When S on the Al site at the (112)[1-10] symmetric tilt grain boundary in θ-CuAl2 (area per solute atom of 0.83 nm²) is calculated with RPBE (remark: not checked against measurements), the segregation energy at the most stable site, relative to a substitutional site in bulk CuAl2 (negative = favorable segregation) is -0.42 eV. We ran harmonic transition-state theory on optB88-vdW//rev-vdW-DF2 on the reaction HF* → F* + H* on Mo(111) (remark: the same calculation in rev-vdW-DF2 missed its lab check on barriers) and found that its log10 of the forward rate coefficient in s⁻¹ at 200 °C is 13.0, its log10 of the forward rate coefficient in s⁻¹ at 300 °C is 12.9, its log10 of the forward rate coefficient in s⁻¹ at 400 °C is 12.9, its log10(k_rev/s⁻¹) at 300 °C, per site at unit coverages is -1.2 and its log10 of the reactive uptake coefficient per gas-surface collision at T = 300 °C is 0.0. We ran PBE0-D3(BJ)//ωB97X-D3(BJ) on the gas-phase ion-pair formation e⁻ + GeCl3(dmae) → GeCl3⁻ + dmae⁺ (rearranged) + e⁻ (dmae: 2-dimethylaminoethoxo) (remark: not checked against measurements) and found that its 0 K thermochemical threshold energy is 4.81 eV. We ran PBEsol on r2SCAN+rVV10 geometries on an unsupported (001) nanosheet comprising 6 cationic layers of orthorhombic Pca21-HfO2 (polar axis c, 1×2 cell, with 2 × (OH⁻ added on the positive face and H⁺ added on the negative face), doped with 1 Nb for Hf and 1 N for O per 52 Å² cell, dopants in the outermost cation layer at the polarization's negative face) (remark: the same calculation in r2SCAN+rVV10 missed its lab check) and found that its segregation energy from the film's middle (negative if favorable) is -1.074 eV per Nb. We ran dielectric-dependent range-separated hybrid r2SCAN on copper adatom on free-standing single-layer 1T-SnS2 (remark: the defect holds the carrier little better than the perfect sheet does; such values missed their lab check) and found that its E(2+/+) - E_VBM is -0.05 eV, its E_CBM - E(2+/+) is 3.63 eV and its (+2/+1) charge transition level relative to the vacuum level is -8.07 eV. We ran ωB97X-D3(BJ) on gaseous Ge(SMe)4⁺ (doublet, cation of: tetrakis(methanethiolato)germane) and found that its q_Hirshfeld(Ge) is 0.32 e, its least positive Hirshfeld charge on one methanethiolato ligand is 0.08 e, its most positive Hirshfeld charge on one methanethiolato ligand is 0.25 e, its Hirshfeld spin population on the Ge atom is 0.01, its lowest Hirshfeld spin population on one methanethiolato ligand is 0.00 and its highest Hirshfeld spin population on one methanethiolato ligand is 0.50. We ran LAK on r2SCAN geometries on an O atom (bonded to 3 In and 1 Ga; 3.62 Å from the defect) at an O vacancy (charge +2; the missing O was bonded to 2 In and 2 Zn; nearest metals In at 2.0 Å, Zn at 2.3 Å, Zn at 2.3 Å, In at 3.0 Å and Zn at 3.4 Å) in amorphous In-Ga-Zn-O (In:Ga:Zn = 3:1:1) (remark: such values missed their lab check; a learned potential made the glass; includes a lasting rearrangement of the glass) and found that its oxygen-17 quadrupolar coupling C_Q is -2.52 MHz. When the reaction O-[C5H13O2Si]* + Hf(NMe2)4 → O-Hf(NMe2)3* + [C5H13O2Si]NMe2 (Hf(NMe2)4 = tetrakis(dimethylamido)hafnium) at a full inhibitor layer of trimethoxy(propyl)silane (bound by Si(nPr)(OMe)3 + H* → SiC5H13O2* + CH4O; 2.8 per nm²), less one molecule per cell, on a-SiO2 slab with 4.1 surface OH per nm² (surface cell area 1.45 nm²) is calculated with r2SCAN+rVV10 (remark: an unconfirmed saddle; one patch of a glass that a learned potential made; the slab has a lower form), the atoms-in-molecules (AIM) charge of the reacting O atom at the transition state is -1.62 e, the atoms-in-molecules (AIM) charge of the reacting Si atom at the transition state is 3.15 e, the atoms-in-molecules (AIM) charge of the reacting Hf atom at the transition state is 2.47 e and the atoms-in-molecules (AIM) charge of the reacting N atom at the transition state is -1.48 e. We ran PBEsol on r2SCAN+rVV10 geometries on TiO2:Mg (rutile, 1 Mg_Ti + 1 V_O in 12 f.u.) (zero-stress geometry in Pm, lowest-energy atomic arrangement found, directions of the perfect rutile cell, taking a ≤ b) (remark: not checked against measurements) and found that its avg. Ti Born effective charge (BEC, aa component) is 5.75 e, its average Ti Born charge Z* parallel to b is 5.75 e, its avg. Ti Born effective charge (BEC, cc component) is 6.92 e, its avg. Mg Born effective charge (BEC, aa component) is 2.36 e, its average Mg Born charge Z* parallel to b is 2.36 e and its avg. Mg Born effective charge (BEC, cc component) is 2.41 e. We ran ωB97M-V//ωB97X-D3(BJ) on the gas-phase dissociative electron attachment e⁻ + GaCl2(OiPr) → GaCl(OiPr) + Cl⁻ (remark: not checked against measurements) and found that its 0 K thermochemical threshold energy is 0.62 eV. When a Cu interstitial (Cu_{i}) in diamond cubic silicon (defect charge +1, concentration 1e20 cm⁻³, carrier-phonon scattering not included) is calculated with HSE06 (partly with r2SCAN force constants) + T-matrix and Boltzmann transport (remark: the same calculation in r2SCAN missed its lab check on dopants that give free carriers), the average rate of phonon scattering by defects at 1 THz is 0.26 ns⁻¹, the average rate of phonon scattering by defects at 1.5 THz is 4.0 ns⁻¹, the average rate of phonon scattering by defects at 2 THz is 390 ns⁻¹, the average rate of phonon scattering by defects at 3 THz is 24 ns⁻¹, the average rate of phonon scattering by defects at 4 THz is 58 ns⁻¹ and the average rate of phonon scattering by defects at 6 THz is 77 ns⁻¹. When wurtzite Al0.75Sc0.25N with Be on 18.8% of the cation sites and compensating vacancies on 6.25% of the N sites (stress-free, one quasi-random Al27Sc12Be9N45 cell, single domain) is calculated with hybrid DFT (HSE06) (remark: the same calculation in r2SCAN+rVV10 missed its lab check), the piezoelectric coefficient d33 is 27.7 pm/V, the piezoelectric coefficient d31 is -9.8 pm/V, the piezoelectric coefficient d15 is -1.0 pm/V and the clamped-film piezoelectric coefficient d33,f along c is 14.41 pm/V. We ran transition-state theory on optB88-vdW//r2SCAN+rVV10 on the reaction MoOCl4 → MoOCl3* + Cl* on clean TiN(100) (surface cell area 1.16 nm², p = 10 Pa) (remark: r2SCAN+rVV10 missed its lab check on sticking probabilities; other bonds change too; the adsorbed molecule has a nearly broken bond) and found that its Arrhenius activation energy of the surface reaction starting from the adsorbed state at 250 °C is 0.56 eV, its log10(k/s⁻¹) from the adsorbed state at 250 °C is 7.2 and its log10(forward TOF / s⁻¹) at 250 °C, without the back reaction is 4.2. We ran DD-r2SCAN on interstitial O in wurtzite GaN (space group P63mc) (in its lowest form at each charge) (remark: not checked against measurements) and found that its E(0/2-) - E_VBM is 3.00 eV, its pressure dependence of the (0/-2) level above EV, d(ET − EV)/dP is 1 meV/GPa and its d[EC − ε(0/-2)]/dP is 37 meV/GPa. When Hg on Ga's site in InGaZnO4 (space group P2/m) (with its cations ordered, net spin 0 μB at charge +1 and 1 μB at charge 0) is calculated with DD-r2SCAN (remark: a lower electronic state was found; such values missed their lab check), the emission bandwidth at 0 K for electron capture by a center of charge +1 is 0.51 eV. We ran HSE06 on r2SCAN geometries on an In atom (bonded to 5 O; 3.66 Å from the defect) at interstitial H (charge +1; as a hydroxyl; nearest metals Zn at 2.6 Å, In at 2.6 Å, In at 2.6 Å, Zn at 3.0 Å and Ga at 3.0 Å) in amorphous In-Ga-Zn-O (In:Ga:Zn = 2:1:1) (remark: such values missed their lab check, which had only other elements; a learned potential made the glass) and found that its quadrupole coupling constant C_Q of ¹¹⁵In is 169 MHz. We ran r2SCAN+rVV10 on rescaled PBEsol geometries on nickel disilicide(111) (C1 (fluorite) structure, non-reconstructed, terrace cut after a full Si/Ni/Si trilayer) (remark: not checked against measurements) and found that its work function is 4.7 eV. When As-doped Si3Ge (P-4m2, 2.08% of Ge sites substituted, 2.5×10²⁰ cm⁻³) (non-SOC calculation, ordered alloy host at its undoped r2SCAN lattice constants, periodic neutral impurity array) is calculated with TASK on r2SCAN geometries (remark: the same calculation in HSE06 missed its lab check), the cc component of the optical mass tensor for undoped host bands rigidly filled to the same electron density is 0.321 m₀ and the optical effective mass perpendicular to the c axis (undoped host, rigid bands, same electron concentration) is 0.557 m₀. We ran transition-state theory on rev-vdW-DF2//r2SCAN+rVV10 on (1,3-cyclohexadiene)(p-cymene)ruthenium adsorbed on a full inhibitor layer of acetic acid (bound by AcOH + NH2* → C2H3O2* + NH3; 4.3 per nm²) on amorphous Si3N4 with 4.3 NH2 and 4.3 NH per nm² (1.16 nm² cell, gas at 10 Pa) (remark: not checked against measurements; one patch of a glass that a learned potential made; the slab has a lower form; with estimated vibrations) and found that its log10 θeq of the intact molecule at 250 °C, neglecting reactions is -7.7. When the reaction Ir(acac)* + O* → Ir(CH3C(O)CC(CH3)O)* + OH* on Ir(111) (acac: acetylacetonate) is calculated with RPBE//rev-vdW-DF2, the energy barrier measured from the isolated adsorbed reactants is 1.04 eV. When an In atom (bonded to 6 O at 2.06 to 2.63 Å) in amorphous In-Ga-Zn-O (In:Ga:Zn = 3:1:2) (sample 6, generated by quenching, no defect introduced) is calculated with LAK on r2SCAN geometries (remark: such values missed their lab check, which had only other elements; a learned potential made the glass), the quadrupole coupling constant C_Q of ¹¹⁵In is 277 MHz. When Y-doped tetragonal (P42/nmc) ZrO2 with Y on 6.25% of cation sites and compensating vacancies on 1.56% of O sites (unstressed, disorder represented by a single Zr30Y2O63 quasirandom cell) is calculated with HSE06 on r2SCAN+rVV10 geometries (remark: the same calculation in r2SCAN+rVV10 missed its lab check), the relative energy (polar Pca2_1 phase = 0) is 4.4 meV per formula unit. We ran r2SCAN+rVV10//rev-vdW-DF2 on the RuCl2(CO)3 + AlCl2 → RuCl(CO)3 + AlCl3 reaction with all species adsorbed on Al-terminated RuAl(100) (remark: this method puts whole depositions too far uphill) and found that its reaction energy E_rxn, non-interacting separate adsorbates is -1.35 eV. We ran harmonic transition-state theory on RPBE//rev-vdW-DF2 on the reaction RhCp(CO)2* + H* → Rh(CO)2* + CpH* on Rh(111) precovered with 12.7 H per nm² (supercell area of 1.57 nm²) (remark: the barrier may be too high, as the path starts above the reactants' lowest state; no saddle was found on the path; may be too fast, as any rise to the separated fragments isn't counted) and found that its log10 k_fwd (s⁻¹ per site, unit coverages) at 200 °C is -6.2, its log10 k_fwd (s⁻¹ per site, unit coverages) at 300 °C is -2.4 and its log10 k_fwd (s⁻¹ per site, unit coverages) at 400 °C is 0.3.